ZnAuAg3 in P1, No. 1
functional: AM05
N(E) within ~0.4 eV of E_F: 0.259 states/eV per atom

PI5 in P4/nmm
functional: HSE06+D3(BJ)
remark: doubtful
N(E) within ~0.4 eV of E_F: 0.452 states/eV per atom

Ta2MnSe4 in C2/m, spins up-up-down
functional: DFT-PBEsol
N(E) within ~0.4 eV of E_F: 0.416 states/eV per atom
DOS spin polarization near E_F: 0.78 %
largest local magnetic moment (spin contribution): 3.900 μB
energy difference ΔE with respect to the FM-initialised solution: -47.75 meV per Mn atom

ZrMoSi2C4 in P3m1, No. 156, P3m1 order with 20% unlike pairs
functional: DFT-HSE06
remark: doubtful: the average over energy may be far from the value at the Fermi level itself, and can even change the other way
N(E) within ~0.4 eV of E_F: 0.242 states/eV per atom